Calculated properties

compound; space group; case; functional; remark; E_surf [J/m2]
ScAl(BO3)2; R-3; (10-14) surface; r²SCAN; -; 0.98
Ag2ZnSiS4; I-4; (213) surface; r2SCAN+rVV10; perhaps lowered by a distortion; 0.69
ZnSnSbAs; Cc; (11-1) surface; r2SCAN+rVV10; -; 0.73
CdAlBiTe; R3m; (01-15) surface; GGA-PBEsol; -; 0.45
MnCoGa(105) surface; I4mm, No. 107; -; r²SCAN; -; 1.77
MnFe2Co3(101) surface; P4/mmm, No. 123; -; r²SCAN; -; 2.78
Heusler ScNi2Al(110) surface; -; treated as non-magnetic; r²SCAN; -; 1.62
RbPb2Sn2(001) surface; I4/mmm, No. 139; -; r2SCAN+rVV10; -; 0.37
LaRhGa4(100) surface; Cmcm, No. 63; -; r²SCAN; -; 1.16
Ca3In2As4(110) surface; Pnnm, No. 58; -; r2SCAN+rVV10; -; 0.81
GdNiSi3(111) surface; Cmmm, No. 65; -; r2SCAN+rVV10; -; 1.73
chalcopyrite ZnSnSb2(112) surface; -; -; r2SCAN+rVV10; may be polar; 0.68
Gd6TeO12(21-31) surface; R-3, No. 148; -; r²SCAN; -; 1.08
BiInSe; Pnma; (101) surface; r2SCAN+rVV10; -; 0.48
Sr3CrSe5(10-11) surface; P6_3/mcm, No. 193; -; r²SCAN; -; 0.55
Ba2GeTe2Se2(010) surface; P2_1/m, No. 11; -; r2SCAN+rVV10; -; 0.43
Al2VO5(110) surface; Cmcm, No. 63; -; r²SCAN; -; 1.15
AcRh2Sn2(201) surface; P4/nmm, No. 129; -; r²SCAN; -; 1.12
Cu2GeS3; Imm2; (011) surface; r²SCAN; -; 0.47
Th2Zn2Te(01-15) surface; R-3m, No. 166; -; r2SCAN+rVV10; -; 1.19
Tl2CdGeTe4(100) surface; I-42m, No. 121; -; r²SCAN; -; 0.18
AgSnTe2(110) surface; P4/mmm, No. 123; -; r2SCAN+rVV10; -; 0.39
CdGaSbTe(01-18) surface; R3m, No. 160; -; r2SCAN+rVV10; -; 0.49
KRuF6(11-20) surface; R-3m, No. 166; -; r²SCAN; -; 0.11